First-principles data

Calculations on the (100) surface of La2AgSn2 in P4/mbm (11.4 Å film) with GGA-PBEsol yield a near-Fermi-level density of states (DOS, window half-width ≈ 0.2 eV) of 0.834 states/eV per atom.